{"formula": "the 180° domain wall on (100) in polar orthorhombic (Pca21) HfO2", "case": "with the tetragonal pattern kept and the polar layers in register, at -2% biaxial strain across the polar axis", "xc": "HSE06 on r2SCAN+rVV10 geometries", "remark": "not checked against measurements", "wall energy [mJ/m²]": 267.6, "rigid-wall hopping barrier for one step, O staying in its cation tetrahedron [mJ/m²]": 89.4}
{"formula": "wurtzite Al0.83Sc0.17N with 8.33% In on the cation sublattice", "case": "stress-free, one quasi-random Al36Sc8In4N48 cell", "xc": "r2SCAN+rVV10", "crystal volume per cation-sublattice site [Å3]": 22.65, "c/a ratio": 1.578, "mean wurtzite internal parameter u": 0.3859}
{"formula": "vapor-phase Mn(O2CH)2 splitting into neutral Mn(O2CH) and O2CH fragments", "xc": "B2GP-PLYP-D3(BJ)//ωB97X-D3(BJ)", "remark": "not checked against measurements", "D_0 [eV]": 5.07}
{"formula": "Ru(acac) adsorbed on Ru(0001)", "case": "acac: acetylacetonate", "xc": "rev-vdW-DF2", "q_Bader(ads) [e]": -0.19, "ΔΦ upon adsorption (1 adsorbate per 1.02 nm²) [eV]": -1.26, "maximum harmonic vibrational wavenumber of the adsorbate [cm-1]": 3110}
{"formula": "the aqueous cleavage of the Si-O bond of Si(CH3)2(OH)-OSiH3 (a cluster model of a low-k organosilicate) by water", "case": "3 further explicit waters, in pure water, associative path", "xc": "ωB97M-V/SMD//B3LYP-D4", "remark": "this method missed its lab check; in ωB97M-V/SMD it lies below a neighboring minimum, so is no barrier from that side", "G_rel of the 1st TS (Si–O formation with 2-fold H transfer, 25 °C, separated reactants as reference) [kJ mol⁻¹]": 119.3, "ΔG_TS2 (Si-O breaking + 2 H transfers, T = 25 °C, relative to the free reactants) [kJ mol⁻¹]": 127.9}
{"formula": "amorphous mixed oxide of indium, gallium and zinc in the atomic proportions 2:3:1", "case": "Ga atom (bonded to 4 O; 3.69 Å from the defect) at an O vacancy (charge +2; the missing O was bonded to 1 In and 2 Ga; nearest metals In at 2.2 Å, Ga at 2.2 Å, Ga at 2.3 Å, In at 3.4 Å and Zn at 3.4 Å)", "xc": "HSE06 on r2SCAN geometries", "remark": "such values missed their lab check; a learned potential made the glass", "⁷¹Ga C_Q [MHz]": -28.1}
{"formula": "decomposition of chemisorbed or physisorbed Ti(NH3)Br4 to surface-bound Ti(NH2)Br4 and H on N/Ti-terminated TiN(100)", "xc": "harmonic transition-state theory on r2SCAN+rVV10//rev-vdW-DF2", "remark": "the same calculation in rev-vdW-DF2 missed its lab check on barriers; a much lower path may exist", "base-10 logarithm of the forward reaction rate constant in s⁻¹ at 200 °C": -5.4, "base-10 logarithm of the forward reaction rate constant in s⁻¹ at 300 °C": -2.3, "base-10 logarithm of the forward reaction rate constant in s⁻¹ at 400 °C": -0.2, "300 °C reverse rate constant per site at unit coverages, log10(k/s⁻¹)": 3.3}
{"formula": "the reaction AlH2(Cp)* → AlH2* + (Cp)* on Al-terminated Al3Ta(110)", "xc": "RPBE//rev-vdW-DF2", "remark": "this method puts whole depositions too far uphill", "reaction energy at infinite separation of the adsorbed species [eV]": 0.62}
{"formula": "loss of one H atom from adsorbed SiH4 to the Mo(110) surface, leaving SiH3* and H*, at an oxygen precoverage of 8.0 atoms per nm²", "case": "1.12 nm² cell", "xc": "RPBE//rev-vdW-DF2", "remark": "the layer rearranges into a higher form than its reference, and a lower one may exist; the clean surface's value is doubtful; the top lies below the separated reactants or products", "TS energy shift, covered minus clean surface, gas-referenced [eV]": 0.63}
{"formula": "neutral Sr atom interacting with a neutral Y atom in vacuum", "case": "lowest electronic state found, spin-unrestricted", "xc": "scalar-relativistic ωB97M-V", "remark": "unlike r2SCAN's", "excess of α over β electrons at an interatomic distance of 2 Å": 1, "excess of α over β electrons at an interatomic distance of 2.2 Å": 1, "excess of α over β electrons at an interatomic distance of 2.8 Å": 3, "excess of α over β electrons at an interatomic distance of 3 Å": 3}
{"formula": "ordered In0.125Al0.875N", "sg": "Cm", "case": "Si in an interstitial position (Si(i)), an ordered alloy", "xc": "G0W0@r2SCAN + r2SCAN relaxation energies", "remark": "a lower state may be missing; not converged with the cell's size; a charge may not be stable; the host's gap may be too narrow; not checked against measurements", "E(1-/2-) - E_VBM [eV]": 4.53}
{"formula": "m-phase HfO2 (P21/c) containing gadolinium at 12.5% and tantalum at 12.5% of all cations", "case": "stress-free, one quasi-random Hf24Gd4Ta4O64 cell", "xc": "DFT (PBEsol)", "remark": "not checked against measurements", "relative energy with respect to the ferroelectric Pca2_1 phase [meV per formula unit]": -37.0}